DFT results

1. F/Ge(110) at a coverage of one F on every top-layer Ge atom, etch step (*Ge)(*GeF)2GeF + H2O(g) → (*Ge)(*GeF)2Ge(OH) + HF(g) (H2O replacing F), 1.36 nm² cell: transition-state theory on r²SCAN+rVV10 (remark: this method missed its lab check on barriers; the products lie above the transition state) log10(r/s⁻¹) for barrier crossing per vacant site from the gas at 1 Torr and 25 °C 4.3, log10(r/s⁻¹) for barrier crossing per vacant site from the gas at 1 Torr and 250 °C 3.0, log10(r/s⁻¹) for barrier crossing per vacant site from the gas at 1 Torr and 600 °C 2.3, log10 of the forward rate constant (s⁻¹) at 25 °C, starting from the adsorbed reactant 5.7, log10 of the forward rate constant (s⁻¹) at 250 °C, starting from the adsorbed reactant 8.3, log10 of the forward rate constant (s⁻¹) at 600 °C, starting from the adsorbed reactant 9.6
2. Si(111), with one Cl on each top Si atom, etch step (*Si)3SiCl + H2O(g) → (*Si)2SiCl(OH) + *SiH (H2O breaking the Si-Si back bond), 1.15 nm² cell: transition-state theory on rev-vdW-DF2//r²SCAN+rVV10 (remark: r2SCAN+rVV10 missed its lab check on barriers) log10(r/s⁻¹) for barrier crossing per vacant site from the gas at 1 Torr and 25 °C -31.4, log10(r/s⁻¹) for barrier crossing per vacant site from the gas at 1 Torr and 250 °C -17.0, log10(r/s⁻¹) for barrier crossing per vacant site from the gas at 1 Torr and 600 °C -9.2, log10 of the forward rate constant (s⁻¹) at 25 °C, starting from the adsorbed reactant -24.9